DFT results

| formula | symmetry | case | functional | calculated direct band gap [eV] |
|---|---|---|---|---|
| monoclinic HgSr₂O₂Cl₂ | C2/m | (001) in-plane biaxial strain of -1% | HSE | 5.440 |